* CoCuAl3 intermetallic [I4mm, no. 107]: DFT (r2SCAN) calculated density 5.303 g cm⁻³, avg. NN distance rNN 2.484 Å, a 2.987 Å, c-axis length 14.28 Å, mean distance d_avg of the 14 nearest atoms from the Co site 2.682 Å
* ordered PbHf0.5Ti0.5O3 [P4/mmm, no. 123]: DFT (r2SCAN) calculated density 9.310 g cm⁻³, avg. NN distance rNN 2.145 Å, a 4.049 Å, c-axis length 8.017 Å, mean distance d_avg of the 6 nearest atoms from the Hf site 2.045 Å
* Y2CoPt3Si4 (yttrium cobalt platinum silicide) [P-4m2, no. 115]: DFT (r2SCAN) calculated density 9.322 g cm⁻³, avg. NN distance rNN 2.554 Å, a 4.112 Å, c-axis length 9.846 Å, mean distance d_avg of the 4 nearest atoms from the Co site 2.399 Å
* GeS2Se2Zn3 [Cmmm, no. 65]: DFT (r2SCAN) calculated density 5.568 g cm⁻³, avg. NN distance rNN 2.597 Å, a 7.474 Å, cell parameter along the b axis 10.44 Å, c-axis length 3.751 Å, mean distance d_avg of the 6 nearest atoms from the Zn site 2.619 Å
* Rb2UBr6 (rubidium uranium bromide) [Fm-3m, no. 225], +3% (001) biaxial strain: DFT (PBEsol) calculated density 4.505 g cm⁻³, avg. NN distance rNN 2.987 Å, min. Rb–1NN distance 3.832 Å, maximum first-shell Rb–neighbour separation r_max 3.952 Å, out-of-plane strain ε⊥ for the (001) orientation -3.299 %
* KNaPo [P4/nmm, no. 129]: hybrid DFT (HSE06) calculated density 3.976 g cm⁻³, avg. NN distance rNN 3.354 Å, a 5.156 Å, c-axis length 8.516 Å, mean distance d_avg of the 9 nearest atoms from the K site 3.834 Å
* ordered TiS0.5Se0.5Te [R3m, no. 160]: r2SCAN+D3(BJ) calculated density 5.346 g cm⁻³, avg. NN distance rNN 2.588 Å, a 3.571 Å, c-axis length 38.99 Å, mean distance d_avg of the 6 nearest atoms from the Ti site 2.642 Å
* Zr2Nb3CrN6 (zirconium niobium chromium nitride) [P3m1, no. 156], ferromagnetic (10-10) planes stacked antiferromagnetically: DFT (PBEsol) calculated density 7.821 g cm⁻³, avg. NN distance rNN 2.167 Å